crystal & symmetry & case & theory & force from third-order IFCs as % of that from second-order IFCs at classical thermal displacements & four-phonon share of heat-carrying phonon scattering in per cent & 100 × κ$_C$/(κ$_P$ + κ$_C$) \\
\hline
Pd$_2$ZrO$_6$ & P-31m & at 600 kelvin & r²SCAN & 19 & 7 & 3 \\